{"compound": "Be4Te3O", "space_group": "P-43m", "method": "PBEsol", "remark": "without LO-TO splitting", "ω_max(Γ) [cm^-1]": 553}
{"compound": "Zn4AuTi", "space_group": "P6/mmm", "system": "in the ZrAuZn4 lattice", "method": "r²SCAN", "DOS within ~0.2 eV of E_F [states/eV per atom]": 0.509, "polarization-averaged intraband plasma energy [eV]": 4.772, "basal-plane Drude plasma energy ħω_p [eV]": 4.256, "Drude plasma frequency for light polarized along c [eV]": 5.665, "direction-averaged ρλ [10⁻¹⁶ Ω m²]": 11.99, "resistivity–mean free path product in the basal plane [10⁻¹⁶ Ω m²]": 13.93}